First-principles data

r²SCAN predicts that S-doped Σ7 (321)[$\bar{1}$11] symmetric tilt grain boundary in fcc Cu (solute on the Cu site 0.5 Å away from the interface plane, boundary area of 0.96 nm² per solute atom) (remark: this method missed its lab check) has an impurity segregation energy with respect to the substitutional position in bulk Cu (negative = attractive) of -0.57 eV.